Calculated properties

Calculations on the surface reaction Al(CH3)3Cl(ads) + MoO2Cl(ads) → Al(CH3)2Cl(ads) + MoO2(CH3)Cl(ads) on Mo(110) with r²SCAN+rVV10//rev-vdW-DF2 (remark: this method puts whole depositions too far uphill; a pose with a barely broken bond is lower) yield a reaction energy at infinite separation of the adsorbed species of -1.06 eV. With optB88-vdW//r²SCAN+rVV10, we obtain for the reaction [CH2O]* + Hf(MeCp)2Me(OMe) → Me* + [CH2O]Hf(MeCp)2(OMe)* (Hf(MeCp)2Me(OMe) = methoxo(methyl)bis(methylcyclopentadienyl)hafnium) at a full inhibitor layer of trimethoxy(propyl)silane (bound by Si(nPr)(OMe)3 → SiC5H13O2* + CH2O* + ½ H2; 2.0 per nm²) on clean (110) facet of W (1.48 nm² supercell) (remark: not checked against measurements) an energy of the adsorbed products relative to the separated reactants of -0.21 eV.